According to DFT (r2SCAN), Ru migration by the vacancy mechanism in HfC (Fm-3m) (on C's site, paired with a vacancy of C) (remark: not checked against measurements; activation energies built on it missed their lab check) has a migration barrier (in all three dimensions) of 2.84 eV and a top of the highest hop in which the guest moves (above the lowest guest-vacancy pair) of 0.42 eV.

According to HSE06 on r²SCAN geometries, an In atom (bonded to 6 O; 3.46 Å from the defect) at an O vacancy with two H 2.1 and 4.1 Å away (charge +2; as one H on metal and a hydroxyl; the missing O was bonded to 1 In and 2 Ga; the metals nearest to the vacant site are Ga at 2.4 Å, In at 2.5 Å, Ga at 2.6 Å, In at 3.2 Å and In at 3.3 Å) in amorphous 3:2:1 indium-gallium-zinc oxide (remark: such values missed their lab check, which had only other elements; a learned potential made the glass) has a quadrupole coupling C_Q of ¹¹⁵In of -330 MHz.

At the optB88-vdW on rev-vdW-DF2 geometries level, an ordered monolayer of the carboxylic acid C12H24O2 (R-COOH → RCOO* + ½ H2, R = undecyl) on bare RuAl(110) surface (remark: not checked against measurements; r2SCAN+rVV10's magnetism here may be an artefact; a small difference, which magnifies errors) shows a reaction energy per added molecule (on going from 3.19 to 3.99 per nm², negative if favourable) of -2.8 eV and a reaction energy per added molecule (on going from 3.99 to 5.32 per nm², negative if favourable) of -3.1 eV.

According to DFT (r2SCAN), a Zn atom (bonded to 4 O; 2.52 Å from the defect) at interstitial H (charge -1; as a hydroxyl; nearest metals Zn at 2.3 Å, Zn at 2.5 Å, Zn at 2.8 Å, Zn at 3.0 Å and Zn at 3.4 Å) in non-crystalline Ga-Zn oxide of metal composition Ga:Zn = 1:5 (remark: such values missed their lab check; a learned potential made the glass; metals trap two of the electrons, and in HSE06 such forms are almost never as stable as charge +1; includes a lasting rearrangement of the glass) has a quadrupole coupling C_Q of ⁶⁷Zn of -23.0 MHz and a field-gradient asymmetry η of 0.60.